Calculations on cristobalite-type PNO (space group I2_12_12_1) with GGA-PBEsol yield a hole mass (harmonic mean over directions) of 2.072 m_e, a shear modulus (Hill average) of 52.72 GPa, a Young's modulus (Hill average) of 116.7 GPa, a Poisson's ratio (Hill average) of 0.107 and a longitudinal speed of sound in a polycrystal of 6.682 km/s.
With r2SCAN+rVV10, we obtain for MgCo2AsP (space group Fmm2) (Fmm2 order) (remark: doubtful: it includes the strain energy of another functional's geometry) a formation energy of -0.40 eV/atom.
With GGA-PBEsol, we obtain for PbGe4SiN8 (space group I-4) a lowest optical phonon at the zone centre (negative if imaginary) of 80.59 cm⁻¹.
With GGA-PBEsol, we obtain for GaBiTeO6 (space group P312) a static dielectric constant of 22.3.